Computed values

We ran HSE on a Mo$_\text{Sb}$ center in PtSbSe (P3m1) (sublattice concentration 1/9) and found that its ΔE$_{sub}$ is 1.60 eV. When an Ir$_\text{In}^{0}$ center in In$_2$IrZn (P6$_3$/mmc) (32 atoms per supercell) is calculated with GGA-PBEsol, the near-Fermi-level density of states (DOS, window half-width ≈ 0.4 eV) is 0.334 states/eV per atom. We ran HSE on the Ir$_5$Ta (010) surface (Cmmm) (17.4 Å slab) (remark: doubtful: it includes the strain energy of another functional's geometry) and found that its surface energy σ is 3.04 J/m2. When a Sc$_\text{Y}$ center (6-fold site) in CuO$_6$Y$_3$ (P$\bar{1}$) (sublattice concentration 1/9) is calculated with HSE, the computed widest band gap in the vicinity of the Fermi level is 2.836 eV and the computed E$_{gap}$ (HOMO-LUMO) is 2.306 eV. When SrMgCu2P2 (C2/m) is calculated with GGA-PBEsol (remark: doubtful: it relaxed to a cell whose proportions differ from the given one's by over 8%), the near-Fermi-level density of states (DOS, window half-width ≈ 0.4 eV) is 0.102 states/eV per atom. When Cl substituting for O in Sr2Ti2AsSbOF2 (I4mm) (1 in 4) is calculated with r²SCAN-L (remark: doubtful: it includes the strain energy of another functional's geometry), the ΔE$_{sub}$ is 4.33 eV. When SrBi2HfS5O (P1) is calculated with GGA-PBEsol, the directionally averaged hole effective mass (harmonic mean) is 0.741 m_e and the mixing enthalpy with respect to R3 SrBi$_2$HfO$_6$ and R3 SrBi$_2$HfS$_6$ is -6.899 meV atom⁻¹. When YRuSn3 (I4mm) is calculated with SevenNet-l3i5 (machine-learned potential) (remark: doubtful: it relaxed to a cell whose proportions differ from the given one's by over 8%), the ΔH$_f$ is -0.30 eV atom⁻¹.